Within PBEsol, a (001) slab of orthorhombic EuNiSi$_2$ (#63) (film thickness 6.0 Å) (remark: not the ground state) is found to have a total magnetic moment per atom of 1.72 Bohr magnetons per atom.

The (100) surface of Sb5Se5S2 (C2/m) (6.6 Å film) was studied in PBEsol, where its E$_{vac}$ − E$_F$ equals 4.98 eV.

Within r²SCAN+SOC, the (11-20) surface of Ti2VMoC4 (R3m) (4.5 Å film) is found to have an E$_{vac}$ − E$_F$ of 4.12 eV.

Within HSE06, a (110) surface slab of BaCd (thickness ≈ 9 Å, Ca substituted for the outermost Ba) is found to have an E$_{vac}$ − E$_F$ of 3.05 eV.

Mg4Al7Ge (C2) (middle pair) was studied in PBEsol, where its near-Fermi-level density of states (DOS, window half-width ≈ 0.4 eV) equals 0.431 states/eV per atom.

hexagonal Pd$_2$InSb (#187) was studied in optB88-vdW, where its near-Fermi-level density of states (DOS, window half-width ≈ 0.4 eV) equals 0.490 states/eV per atom.

Within PBEsol, a (110) surface slab of Cu$_4$Al (thickness ≈ 12 Å, indexed as {210} in the underlying cubic cell, Ir substituted for the outermost Cu) is found to have an E$_{vac}$ − E$_F$ of 4.83 eV.

Within SevenNet-0 (machine-learned potential), a (100) slab of V-phase Sc$_2$AlSi$_2$ (film thickness 13.1 Å) is found to have a surface formation energy of 1.35 J m-2.

Within PBEsol, tetragonal Sc$_2$Pt$_2$In (#127) (remark: doubtful) is found to have a near-Fermi-level density of states (DOS, window half-width ≈ 0.2 eV) of 0.572 states/eV per atom.

A 2D sheet of monoclinic TiSnSSe$_3$ (#6) (layer number N = 1) was studied in LDA, where its calculated bandgap equals 0.00 eV.

Within r²SCAN-L, a neutral Ba vacancy (18-fold site) in Ba3Ga5 (P63/mmc) (32-atom cell) is found to have a near-Fermi-level density of states (DOS, window half-width ≈ 0.4 eV) of 0.431 states/eV per atom.

Within LDA, a (010) slab of orthorhombic Zr$_6$C$_2$O (#58) (film thickness 11.3 Å) (remark: doubtful: it includes the strain energy of another functional's geometry) is found to have a surface formation energy of 2.44 J m-2.

Within PBEsol, a neutral vacant O site (2-fold site) in monoclinic MgC$_2$O$_4$ (#14) (cell size N$_{atoms}$ = 28) is found to have a calculated largest eigenvalue gap in the neighborhood of the Fermi level of 2.106 eV and a calculated gap between the highest occupied and lowest unoccupied levels of 1.842 eV.

A (0001) slab of rhombohedral Cu$_5$Al$_2$ (#166) (film thickness 14.3 Å) was studied in r2SCAN, where its surface formation energy equals 1.63 J m-2.

Ag3SbO4 (P4122) was studied in HSE06, where its volume per atom equals 14.1 Å3/atom.

The (11-20) surface of SrLaAg2Ge2 (P-3m1) (6.8 Å film) was studied in r²SCAN+SOC, where its E$_{vac}$ − E$_F$ equals 3.73 eV.